Calculated properties

[a device simulation on DFT inputs] Ca2Ge3O8 (space group C2/m, #12), wavelength: 193, thickness: 2000, diameter: 80, bias: 5, gap: HSE06, bands: semilocal, electron mobility: 50 (remark: with an input set by hand): electron drift mobility in the photodiode = 50.0 cm2/V·s